DFT results

ZnO(0001) (wurtzite, hydroxylated, 5.6 bridging OH/nm²), surface Zn atom (bonded to 3 O, and to C of the adsorbate; 1.0 Å below the adsorbate-free surface's top heavy atom) beside reacted GaEt3 (split into C4H10Ga (on O) and C2H5 (on Zn)), adsorbed at a surface density of 0.92 × 10¹⁴ per cm² by r²SCAN on r²SCAN+rVV10 geometries (remark: the slab has an unscreened polarization field; other products may be lower) -> Bader charge of Zn (ground state) 1.09 e, Bader charge of Zn (with the core hole, counting its charge) 1.65 e
Ti2CN (space group I41/amd), Zn on C's site, an ordered alloy by r²SCAN -> Bader charge of Zn -0.82 e, magnetic moment of Zn 0 μB, relaxation volume 10.1 Å³, shortest Zn-Ti distance 2.32 Å
Zn_i in amorphous Ni50Zr50, relaxation started from the biggest holes in the network, averaged over sites by r²SCAN (remark: a learned potential made the glass) -> Bader charge of Zn (at the easiest hop's saddle) -0.58 e, Bader volume of Zn (at the easiest hop's saddle) 16.9 Å³, magnetic moment of Zn (at the easiest hop's saddle) 0 μB, distance from Zn to its nearest atom (at the easiest hop's saddle) 2.33 Å
an extra Zn atom in amorphous Y2O3, charge +2, mean over cells' lowest sites by r²SCAN (remark: a learned potential made the glass) -> Bader charge of Zn 1.23 e, net spin moment 0.0 μB
clean W(110), Zn atom (bonded to 2 C, and to 4 W of the surface) of intact adsorbed ZnEt2, adsorbed at a surface density of 0.88 × 10¹⁴ per cm² by r²SCAN on r²SCAN+rVV10 geometries (remark: at best metastable, as a reacted form is lower) -> Bader charge of Zn (ground state) 0.38 e, Bader charge of Zn (with the core hole, counting its charge) 0.65 e, adsorbate's gain of Bader electrons with the core hole (which overstates the charge transfer) 0.80
excess Zn atom in BPSG with B:P:Si = 3:2:14, charge state +2, averaged over the lowest-energy site in each cell by r²SCAN (remark: the glass is a bond-switching model) -> Bader charge of Zn 1.46 e, net spin moment 0.0 μB
zinc-blende ZnS(110), with one H2S for each top Zn, a third of them split into SH and H, surface Zn atom (bonded to 3 S, and to Br of the adsorbate; 2.0 Å below the adsorbate-free surface's top heavy atom) beside reacted HBr (split into Br (on Zn) and H (on S)), coverage 0.82 per nm² by r²SCAN on r²SCAN+rVV10 geometries (remark: the surface is metastable, as it has a lower form; other products may be lower) -> Bader charge of Zn (ground state) 0.95 e, Bader charge of Zn (with the core hole, counting its charge) 1.44 e
AlTi2N (space group P6_3/mmc, no. 194), Zn hopping between interstitial positions by r²SCAN -> Bader charge of Zn (in the lowest state) -2.39 e, magnetic moment of Zn (in the lowest state) 0 μB, relaxation volume (in the lowest state) 10.3 Å³, shortest Zn-Al distance (in the lowest state) 2.24 Å, shortest Zn-Ti distance (in the lowest state) 2.77 Å